Calculated properties

formula  symmetry  case  functional  result
KLiLa2Br8  P2/m, no. 10  -  r²SCAN+rVV10  energy above hull (E_hull) 110 meV per atom; cohesive energy per atom 3.96 eV atom⁻¹; theoretical density 3.82 g/cc
WMnP  P21/m, no. 11  -  r2SCAN  magnitude of the W spin magnetic moment with spin-orbit coupling 0.20 μB
Sc2AsP  P63/mmc, no. 194  -  r2SCAN  interband ε2 at 0.5 eV 4.9; interband ε2 at 0.75 eV 3.3; interband ε2 at 1 eV 13; interband ε2 at 1.25 eV 12; interband ε2 at 1.5 eV 12; interband ε2 at 2 eV 12
Cs3MgBr5  I4/mcm, no. 140  -  r²SCAN+rVV10  nearest-neighbour bond length d(Mg–Br) 2.48 angstrom; nearest-neighbour bond length d(Cs–Br) 3.54 angstrom
W2OF8  P1, no. 1  -  r²SCAN+U+rVV10  elastic tensor component C11 33.6 GPa; elastic tensor component C12 10.3 GPa; elastic tensor component C13 18.1 GPa; elastic tensor component C22 37.6 GPa; elastic tensor component C23 19.7 GPa; elastic tensor component C33 125 GPa
CrRu5Ir6  Cmmm  193Ir Mössbauer spectrum  r2SCAN  average isomer shift relative to Ir metal 0.83 mm/s
Ag2MgGeTe4  I-42m  -  HSE06  calculated smallest valence-to-conduction band separation at the same k-point 0.81 eV; calculated Eg^SOC 0.57 eV; calculated Eg^dir (with SOC) 0.57 eV
BaSrIr2Si2  P4mm, no. 99  -  r²SCAN+rVV10  magnitude of CQ(Sr) 30.5 MHz; highest nuclear quadrupole resonance frequency of strontium 5.09 MHz
Y2CoGe2  C2/m  -  r2SCAN  average volume of yttrium atoms by Bader partitioning 16.4 Å³; average volume of cobalt atoms by Bader partitioning 16.5 Å³; average volume of germanium atoms by Bader partitioning 24.9 Å³
KAuI3  P21/c, no. 14  -  r²SCAN+rVV10  ratio of bulk to shear moduli (K/G) 2.23; longitudinal sound velocity 2.04 km/s; vt 1.08 km/s; Debye sound velocity vD 1.21 km/s; Debye temperature 107 K; κ_min 0.21 W/(m·K)
SrGa4Te7  Pmn21, no. 31  -  r²SCAN+rVV10  effective electron mass in the a direction 0.18 m_e; effective electron mass in the c direction 1.9 m_e; electron effective mass along b 3.1 m_e
BaPtAs2  Cmcm, no. 63  -  r2SCAN  color coordinate L* 72; CIE 1976 a* coordinate 3; yellowness (b*) 7; colour coordinate C* (CIELAB) 8
RbMnFe2Cl8  C2/m, no. 12  -  r²SCAN+U+rVV10  nearest-neighbour bond length d(Fe–Cl) 2.22 angstrom; nearest-neighbour bond length d(Mn–Cl) 2.48 angstrom; nearest-neighbour bond length d(Rb–Cl) 3.29 angstrom
Ca3AgGa2  Cmmm, no. 65  -  r2SCAN  B0 42 GPa
Rb2LiVBr6  C2/m, no. 12  -  r²SCAN+U+rVV10 shifted to the HSE06 gap  photon energy hν at the 1 per micron onset of direct absorption 2.79 eV; calculated energy difference ΔE (absorption onset minus band gap) 0.02 eV; photon energy hν at the 10 per micron onset of direct absorption 3.32 eV; direct absorption coefficient at 589 nm 0.00 per μm; maximum theoretical PV efficiency for a 0.5-micrometer-thick absorber (direct absorption only) 5.1 %
Sc4AuS2  Cmcm  -  r2SCAN  Sc 3d orbital occupancy per atom 1.9; normalized first moment of the occupied Sc 3d projected density of states about EF -2.37 eV; Au 5d orbital occupancy per atom 9.5; normalized first moment of the occupied Au 5d projected density of states about EF -5.12 eV; S 3p orbital occupancy per atom 4.7; normalized first moment of the occupied S 3p projected density of states about EF -5.40 eV